PBE0-D3(BJ) gives gaseous Nb(OEt)5 a shortest Nb-O distance (centre to ligand) of 1.888 Å, a longest Nb-O distance (centre to ligand) of 1.913 Å, an intrinsic atomic orbital charge on the central Nb of 1.80 e and a Bader charge on the central Nb of 2.86 e.

HSE06 on r2SCAN geometries gives an O atom (bonded to 2 In and 1 Ga; 3.12 Å from the defect) at interstitial H (charge -1; as a hydroxyl; nearest metals Zn at 2.3 Å, Ga at 2.5 Å, In at 2.5 Å, Zn at 2.7 Å and Ga at 2.8 Å) in amorphous In-Ga-Zn-O (In:Ga:Zn = 4:1:1) (remark: such values missed their lab check; a learned potential made the glass; it may ionize in a larger cell; metals trap two of the electrons, and in HSE06 such forms are almost never as stable as charge +1) a quadrupole coupling C_Q of ¹⁷O of 4.02 MHz.

PBEsol gives carbon atoms randomly occupying nitrogen lattice sites in tungsten nitride W2N (I41/amd) (concentration 9% on the nitrogen sublattice, 3.1 per 100 sites overall) a density of 17.8 g/cm³ and a volume change from the perfect crystal with as many sites (uncertain by 0.5 points or more) of 0.2 %.

PBEsol ΔSCF on r2SCAN+rVV10 geometries predicts that an F atom (bonded to Si of the surface; F-surface Si 1.58 Å; one of 2 alike) of reacted NF3 (split into N (on Si) and 3 × F (on Si)) on chlorine-passivated Si(100)-2×1 surface with a single Cl on every dimer atom (θ = 0.85 nm⁻²) (remark: not checked against measurements; other products may be lower) has a core-level F 1s binding-energy shift (relative to F bonded to N in gaseous NF3) of -3.08 eV.

PW6B95-D3(BJ)//ωB97X-D3(BJ) gives gaseous Mo(CH2CHCH2)Cp(CO) an energy of the triplet relative to the singlet of 19.9 kJ/mol.

r2SCAN predicts that an O atom (bonded to 2 In and 1 Zn; 3.99 Å from the defect) at an O vacancy (charge +2; the missing O was bonded to 2 Ga and 1 Zn; nearest metals Ga at 2.1 Å, Ga at 2.7 Å, Zn at 2.7 Å, Ga at 3.4 Å and Zn at 3.9 Å) in a-InGaZnO4 (cooling rate 270 K/ps) (remark: not checked against measurements; a learned potential made the glass; without the cell's charged background, about 0.2 eV higher per unit of positive charge; with the core hole its sign may differ) has an initial-state O 1s binding-energy shift (relative to its element's mean in the defect-free film) of -0.16 eV and an initial-state O 1s binding-energy shift (relative to the same atom without the defect) of 0.16 eV.

scalar-relativistic r2SCAN predicts that the isolated neutral H–Ni diatomic system (lowest unrestricted SCF solution located) has an expectation value of S² (0.6 Å apart) of 0.75, an expectation value of S² (0.7 Å apart) of 0.75, an expectation value of S² (0.8 Å apart) of 0.75, an expectation value of S² (0.9 Å apart) of 0.76, an expectation value of S² (1 Å apart) of 0.76 and an expectation value of S² (1.1 Å apart) of 0.76.

TASK predicts that V_O with added S near the a-SiO2/a-InGaZnO4 interface (0.8 Å into the a-InGaZnO4 from interface 1) (remark: one site in one model; the glass itself may hold the carrier; the same calculation in HSE06 missed its lab check) has a transition level above valence band of amorphous InGaZnO4 (+2/0) of 0.74 eV.